Calculated properties

[r²SCAN] Sc8Ge3PSe4 [R-3m]: average Bader charge of Sc = 1.64 e, average Bader charge of Ge = -1.87 e, average Bader charge of P = -1.85 e, average Bader charge of Se = -1.41 e
[r²SCAN] CaZn3 [Cmcm]: average Bader charge of Ca = 1.35 e, average Bader charge of Zn = -0.45 e
[r²SCAN] Na3PdCr2Se6 [C2/m]: average Bader charge of Na = 0.85 e, average Bader charge of Pd = 0.38 e, average Bader charge of Cr = 1.29 e, average Bader charge of Se = -0.92 e
[r²SCAN] Ni5Ga [Cmmm]: average Bader charge of Ni = -0.09 e, average Bader charge of Ga = 0.45 e
[r²SCAN] CdZnSeS [R3m]: average Bader charge of Cd = 0.82 e, average Bader charge of Zn = 0.95 e, average Bader charge of Se = -0.82 e, average Bader charge of S = -0.95 e
[r²SCAN] U3VSb5 [P63/mcm]: average Bader charge of U = 1.41 e, average Bader charge of V = 0.92 e, average Bader charge of Sb = -1.03 e
[r²SCAN] LiRuF5 [C2/c]: average Bader charge of Li = 0.93 e, average Bader charge of Ru = 2.24 e, average Bader charge of F = -0.63 e
[r²SCAN] Cr5Rh6Ir [Immm]: average Bader charge of Cr = 0.85 e, average Bader charge of Rh = -0.62 e, average Bader charge of Ir = -0.53 e
[r²SCAN] BaAg2InGe [Imm2]: average Bader charge of Ba = 1.28 e, average Bader charge of Ag = -0.37 e, average Bader charge of In = 0.15 e, average Bader charge of Ge = -0.69 e
[r2SCAN+U] Ca2V(HPO4)2(PO4)·H2O [C2/c]: average Bader charge of Ca = 1.67 e, average Bader charge of V = 2.06 e, average Bader charge of H = 0.65 e, average Bader charge of P = 3.88 e, average Bader charge of O = -1.51 e
[r²SCAN] Ti12NiZn3 [P4/mmm]: average Bader charge of Ti = 0.58 e, average Bader charge of Ni = -2.06 e, average Bader charge of Zn = -1.62 e
[r²SCAN] Co4GeB [Pnma]: average Bader charge of Co = 0.11 e, average Bader charge of Ge = -0.06 e, average Bader charge of B = -0.40 e